Computed values

h-BN (P63/mmc), (Va_B–C_B) defect complex, at the measured lattice, charge 0, spin 1, about Cs symmetry, nucleus: N with 1 C at 1.30 Å and 1 B at 1.45 Å, 2.77 Å from the atom with the most spin by r2SCAN on HSE06 geometries (remark: not fully relaxed) => quadrupolar coupling constant CQ for nitrogen-14 -2.25 MHz, spin-up minus spin-down electron count in the atom's Voronoi cell 0.243 electrons
a-InGaZnO (In:Ga:Zn = 3:1:1), O atom (bonded to 2 In and 2 Zn; to 1 In and 2 Zn without the defect; 2.71 Å from the defect) at an O vacancy holding one H (charge -1; as H on metal; the missing O was bonded to 2 In and 2 Zn; nearest metals Zn at 1.8 Å, Zn at 1.9 Å, In at 2.1 Å, In at 2.6 Å and Zn at 3.7 Å) by LAK on r2SCAN geometries (remark: such values missed their lab check; a learned potential made the glass; it may ionize in a larger cell; metals trap two of the electrons, and in HSE06 such forms are almost never as stable as charge +1) => ¹⁷O NMR quadrupolar coupling parameter C_Q 4.37 MHz
bare TiN(100) surface, Cl atom (in CH3Cl2Si; bonded to Si, and to Ti of the surface; one of 2 alike) of reacted SiMeCl3 (split into CH3Cl2Si (on Ti) and Cl (on Ti)), adsorbed at a surface density of 0.86 × 10¹⁴ per cm² by r2SCAN ΔSCF on r2SCAN+rVV10 geometries (remark: not checked against measurements; other products may be lower) => core-level Cl 2p3/2 binding-energy shift (relative to Cl bonded to Si in gaseous SiMeCl3, after adding the adsorbate-free surface's work function) -3.74 eV, initial-state part of the Cl 2p3/2 shift (relative to Cl bonded to Si in gaseous SiMeCl3, after adding the adsorbate-free surface's work function) -1.38 eV, final-state (screening) part of the Cl 2p3/2 shift (relative to Cl bonded to Si in gaseous SiMeCl3, after adding the adsorbate-free surface's work function) -2.36 eV
Zr (P63/mmc), F migration by the interstitial mechanism, in the fastest direction, nearly isotropic, under 1 bar of F2, as if the solution stayed dilute and no compound formed by RPBE + harmonic transition-state theory on rescaled r2SCAN geometries and vibrations (remark: not checked against measurements; beyond the dilute limit, so only a formal value) => base-10 logarithm of the permeability in atoms per meter per second at 100 °C 48.0, base-10 logarithm of the permeability in atoms per meter per second at 400 °C 34.7, base-10 logarithm of the permeability in atoms per meter per second at 800 °C 28.6
a-InGaZnO (In:Ga:Zn = 1:1:2), O atom (bonded to 4 Zn; 3.57 Å from the defect) at an O vacancy with one H 3.1 Å away (charge -1; as H on metal; the missing O was bonded to 1 In, 1 Ga and 2 Zn; the metals nearest to the vacant site are In at 1.7 Å, In at 2.1 Å, Zn at 2.2 Å, Ga at 2.7 Å and Zn at 3.2 Å) by r²SCAN (remark: such values missed their lab check; a learned potential made the glass; metals trap two of the electrons, and in HSE06 such forms are almost never as stable as charge +1; includes a lasting rearrangement of the glass) => ¹⁷O NMR quadrupolar coupling parameter C_Q 5.44 MHz, electric-field-gradient (EFG) asymmetry η 0.32
m-HfO2, Os_Hf center, charge -1, spin 1/2, about C1 symmetry, nucleus: Os with 6 O at 2.01 to 2.21 Å, part of the defect and with the most spin by DD-PBE0 on HSE06 geometries (remark: transition-metal guests' couplings missed their lab check; much of the isotropic part may be the PAW potential's error; the PAW potential made test molecules' isotropic parts too large; the orbital term is left out, and may be large; the isotropic part lacks core polarization) => isotropic hyperfine interaction constant for the osmium-189 nucleus -280 MHz
complex of one oxygen vacancy and 2 hydrogen atoms near the interface of Al2O3 on GaN(0001), 0.8 Å from the Ga-face GaN (0001) interface (interface 1) into the amorphous Al2O3 by HISS (remark: one site in one model; a lower structure may be missing; not checked against measurements) => energy required to remove 2 H as free atoms, with the charge staying at +2 5.24 eV, Eb relative to 2 isolated H atoms (Eb > 0 if bound), EF at midgap of GaN 5.24 eV
α-cristobalite SiO2(101) with 4.9 single silanols per nm², reaction O-SiHCl2* + NH3 → O-SiCl2(NH2)* + H2 (co-reactant's ligand exchange; following O-H* + SiHCl3 → O-SiHCl2* + HCl; the grafted Si is bonded to one O of the surface), 1.63 nm² cell by transition-state theory on HSE06-D3(BJ)//r2SCAN+rVV10 (remark: r2SCAN+rVV10 missed its lab check on barriers) => log_10 k(300 °C) for barrier crossing by the adsorbed reactant (k in s⁻¹) 0.3, log_10 k(400 °C) for barrier crossing by the adsorbed reactant (k in s⁻¹) 2.1
Al3Nb (I4/mmm), (Va_Nb–O_i) defect complex, tetragonal D0_22-ordered, space group I4/mmm (No. 139) by PBEsol (remark: not checked against measurements) => formation energy relative to the most stable O site in the extreme Al-rich limit, where a native defect has zero formation energy 0.00 eV, formation energy relative to the most stable O site in the extreme Nb-rich limit, where a native defect has zero formation energy 1.23 eV, formation energy relative to the most stable O site, at the midpoint of the chemical potential range 0.00 eV
amorphous In-Ga oxide (In:Ga = 3:1), O atom (bonded to 3 In and 1 Ga at 2.10 to 2.21 Å) (the higher in coupling of 2 such), defect-free, quenched sample 8 by LAK on r2SCAN geometries (remark: such values missed their lab check; a learned potential made the glass) => ¹⁷O NMR quadrupolar coupling parameter C_Q 1.77 MHz
bare AlN(10-10) surface, ordered monolayer of the phosphonic acid C2H7O3P (R-PO(OH)2 → RPO3H* + H*, R = ethyl, H* on a surface anion), 4.32 molecules/nm², 2 per cell by optB88-vdW on rev-vdW-DF2 geometries (remark: this kind of calculation missed its lab check; such changes were mostly too negative; protons moved, so the layer isn't quite the equation's product; the molecules pull a cation off the surface, and may etch it) => work function change upon coating (vacuum level shift, no band bending) -0.69 eV
ZrB2 (P6/mmm), migration of the lithium interstitial by RPBE on r2SCAN geometries (remark: not checked against measurements; may not be converged with the cell's size) => solution energy at the highest saddle point, relative to bulk Li 6.78 eV
Zr substituting for Al at the (101)[010] symmetric tilt grain boundary in θ-CuAl2, one solute atom per 0.92 nm² by RPBE (remark: not checked against measurements; a lower structure of the clean boundary exists) => solute segregation energy to the energetically preferred site from a substitutional site in bulk CuAl2 (negative if bound) -0.19 eV
bixbyite In2O3 (Ia-3), Ir on In's site, S6-symmetric In site, charge +1, 1 unpaired electron, no free-carrier scattering, 1e20 defects/cm³ by r2SCAN + T-matrix and Boltzmann transport (remark: this method missed its lab check on dopants that give free carriers; the defect's scattering is probably a little low; leaves out scattering by the defect's spin or reorientation) => average phonon-defect scattering rate at 0.5 THz due to force-constant changes only 0.011 ns⁻¹, average phonon-defect scattering rate at 1 THz due to force-constant changes only 0.16 ns⁻¹, average phonon-defect scattering rate at 1.5 THz due to force-constant changes only 0.78 ns⁻¹, average phonon-defect scattering rate at 2 THz due to force-constant changes only 2.6 ns⁻¹, average phonon-defect scattering rate at 3 THz due to force-constant changes only 20 ns⁻¹, average phonon-defect scattering rate at 4 THz due to force-constant changes only 34 ns⁻¹
amorphous InGaZnO4 (cooled at 3 K/ps), In atom (bonded to 6 O; to 7 O without the defect; 3.11 Å from the defect) at an O vacancy (charge 0; the missing O was bonded to 2 In and 1 Ga; nearest metals In at 1.4 Å, In at 2.3 Å, Ga at 2.4 Å, In at 3.1 Å and Zn at 3.2 Å) by HSE06 on r2SCAN geometries (remark: such values missed their lab check, which had only other elements; a learned potential made the glass; the sign means little, as η is near 1) => nuclear quadrupole interaction constant C_Q(¹¹⁵In) -172 MHz
Ni2Al3 (P-3m1), vacancy-mediated niobium diffusion, replacing nickel, with a nickel-site vacancy as its partner by r²SCAN (remark: not checked against measurements; may not be converged with the cell's size) => impurity–vacancy binding energy (positive if attractive) 1.50 eV
amorphous Si3N4 with 4.3 NH2 and 4.3 NH per nm², etch step (*N)3Si(NH2) + HF(g) + NH3(g) → (*N)2SiF(NH2) + *NH + NH3(g) (HF breaking the Si-N back bond, with NH3 as the proton's relay), at the Si that starts bonded to N at 1.73, N at 1.73, N at 1.79 and N at 1.79 Å, whose 1.79 Å bond breaks, 1.16 nm² cell by HSE06-D3(BJ)//r2SCAN+rVV10 (remark: not checked against measurements; one patch of a glass that a learned potential made; one site of one small amorphous model; the surface is metastable, as it has a lower form) => E(slab with both reactants co-adsorbed) − E(slab) − ΣE(isolated molecules) -1.44 eV
C (Fd-3m), Ca_C center, neutral charge state by HSE06 (remark: rough, as its electronic state depends on the k-points) => distance between Ca and its 2 nearest C neighbours 1.81 Å, longitudinal force constant ΦL(Ca–C) for the 2 C atoms nearest to Ca 27.5 eV/Å², Ca–C distance (3rd to 4th nearest C atoms) 2.05 Å, Ca–C stretching force constant for the 3rd to 4th nearest C atoms 19.3 eV/Å²
gaseous CF3CH2OCF2CHF2, name: 1,1,2,2-tetrafluoroethyl 2,2,2-trifluoroethyl ether by binary-encounter-Bethe (BEB) theory on G0W0 levels//ωB97X-D3(BJ) (remark: not checked against measurements) => total electron impact ionisation cross-section at 200 eV 15.1 Å², total electron impact ionisation cross-section at 500 eV 9.94 Å², total electron impact ionisation cross-section at 1000 eV 6.33 Å²
a-InGaZnO (In:Ga:Zn = 5:1:3), O atom (bonded to 2 In and 2 Zn; 3.98 Å from the defect) at interstitial H (charge -1; as a hydroxyl; nearest metals Zn at 2.6 Å, Zn at 2.6 Å, In at 2.6 Å, In at 2.6 Å and Ga at 2.7 Å) by LAK on r2SCAN geometries (remark: such values missed their lab check; a learned potential made the glass; metals trap two of the electrons, and in HSE06 such forms are almost never as stable as charge +1; includes a lasting rearrangement of the glass) => ¹⁷O NMR quadrupolar coupling parameter C_Q 2.72 MHz
SiO2-on-silicon system with (110) substrate orientation, Si atom (bonded to 3 O at 1.60 to 1.62 Å and 1 Si at 2.34 Å; bonded to the added O; 1.4 Å into the amorphous SiO2 from the interface) at a Si dangling bond (backed by two O and one Si) with added O (charge -1; 1.8 Å into the amorphous SiO2 from the interface) in a stack by HSE06 (remark: one small model of the interface) => ground-state IAO charge of Si 1.51 e
Ga-Zn-O in the amorphous phase (Ga:Zn at. ratio 5:1), Ga atom (with a share of the trapped electrons; neighbours O at 1.81, 1.98 and 2.02 Å; nearest metal Ga at 2.32 Å; 2.51 Å from the defect) at an O vacancy holding one H (charge -1; as H on metal; the missing O was bonded to 3 Ga; nearest metals Ga at 1.8 Å, Ga at 1.8 Å, Ga at 2.5 Å, Ga at 3.4 Å and Ga at 3.7 Å) by r²SCAN (remark: such values missed their lab check; a learned potential made the glass; metals trap two of the electrons) => ⁷¹Ga QCC (C_Q) -36.1 MHz, electric-field-gradient (EFG) asymmetry η 0.35
α-GaN, (Be_i–Mn_Ga) defect complex, charge +1, Cs symmetry, local vibrational mode: the 3rd highest of 7, mostly of atoms other than the defect's Be, in a phonon gap by r²SCAN => fraction of the mode's kinetic energy on an N atom 1.66 Å from the defect's Be (larger fraction of 2 such atoms) 0.26, fraction of the mode's kinetic energy on an N atom 1.66 Å from the defect's Be (smaller fraction of 2 such atoms) 0.23, modal KE fraction (N neighbour, 1.73 Å from defect Be) 0.15, kinetic energy distribution (KED) fraction for one nitrogen atom in the vicinity of the defect 0.09, fractional contribution of the defect's beryllium atom to the kinetic energy of the mode 0.06
diamond cubic Si, (Ga_Si–Au_Si) defect complex, N↑ − N↓ equivalent to 1 μB at q = -1 and 0 μB at q = -2 by HSE06 (remark: such energies were too low in their lab check) => vertical photoionisation energy for electron release from charge state -2 0.18 eV, vertical luminescence energy for valence-band hole capture, initial defect charge -2 0.96 eV
SiH3 adsorbed on Si-terminated CoSi2(111) precovered with 0.7 iPr-dad per nm², 1.49 nm² cell, iPr-dad: 1,4-diisopropyl-1,4-diazabutadiene by RPBE//rev-vdW-DF2 (remark: the same calculation in rev-vdW-DF2 missed its lab check on clean surfaces; the clean surface's cell may differ in width) => adsorption energy penalty vs. the clean surface (positive = weaker binding) -0.03 eV
an extra W atom in amorphous Zr2Al2O7, charge +5, Fermi level at mid-gap, mean over cells' lowest sites by HSE06 on r2SCAN geometries (remark: not checked against measurements; a learned potential made the glass) => insertion energy relative to an isolated W atom -6.99 eV
amorphous In-Ga-Zn oxide (In:Ga:Zn = 1:2:1), Zn atom (with a share of the trapped electrons; neighbours O at 1.97, 2.02 and 2.22 Å; nearest metal Ga at 2.44 Å; 2.02 Å from the defect) at an O vacancy with one H 2.4 Å away (charge -1; as H on metal; the missing O was bonded to 3 Ga; the metals nearest to the vacant site are Ga at 1.4 Å, Zn at 2.0 Å, Ga at 2.3 Å, Zn at 3.0 Å and Ga at 3.2 Å) by LAK ΔSCF on r2SCAN geometries (remark: not checked against measurements; a learned potential made the glass; metals trap two of the electrons, and in HSE06 such forms are almost never as stable as charge +1; without the cell's charged background, about 0.2 eV higher per unit of positive charge) => zinc 2p core-level binding energy minus its mean value in the film without defects 0.08 eV
a single Al adatom on Pt(100) by transition-state theory on RPBE with r2SCAN+rVV10's prefactor (remark: the same calculation in r2SCAN+rVV10 missed its lab check on barriers) => rate constant k_hop(25 °C) per path, easiest direction 3e-09 s⁻¹, rate constant k_hop(100 °C) per path, easiest direction 6.1e-05 s⁻¹, rate constant k_hop(250 °C) per path, easiest direction 5.0 s⁻¹, rate constant k_hop(400 °C) per path, easiest direction 2700 s⁻¹
otherwise H-covered Ge(001)-2×1, reaction Si2H6(g) → SiH3* + SiH3* (dissociative adsorption; SiH3 goes to the Ge atom and SiH3 to the Sn atom) at neighbouring atoms of two dimers in one row (bare Ge and bare Sn), 2.56 nm² cell by r2SCAN+rVV10 => ZPE correction to the activation barrier, relative to the adsorbed state 0.01 eV, ZPE correction to the transition state energy, referenced to the separated reactants 0.03 eV, ΔE_ZPE of adsorption, prior to reaction 0.02 eV, ΔZPE of reaction (separated reactants → product) 0.04 eV
product complex of the gas-phase ligand exchange Ti(CH3CH(CH3)O)4 + Si2H6 → TiH(CH3CH(CH3)O)3 + CH3CH(CH3)OSiH2SiH3, total electron spin 0 by PW6B95-D3(BJ)//ωB97X-D3(BJ) (remark: not checked against measurements) => H_rel (298 K, separated reactants as zero) 21.6 kJ/mol
β-Ga2O3, (Zn_Ga–Be_Ga) defect complex, charge-state-specific ground-state geometry by HSE06 (remark: not checked against measurements) => minimum principal component of the elastic dipole tensor for q = 0 (positive = expansive) -1.8 eV, P2 (q = 0), elastic dipole tensor eigenvalue with P1 ≤ P2 ≤ P3 (positive for expansion) 1.2 eV, P1 in the 0 charge state (elastic dipole principal values ordered P1 ≥ P2 ≥ P3, positive for dilatation of the crystal) 3.2 eV
O interstitial near the amorphous HfO2/amorphous SiO2 interface, amorphous SiO2 layer, 4.0 Å away from interface 1, bonded to 2 oxygen when the charge is +2 and to 3 hafnium when it is -2 by TASK (remark: one site in one model; shallow levels aren't counted; the defect moves or rebonds away from this site; its depth differs with its charge) => stable defect charge at EF − EV = 0, with EV that of a-HfO2 1 e, equilibrium defect charge in the n-type limit, EF = EC of amorphous HfO2 -2 e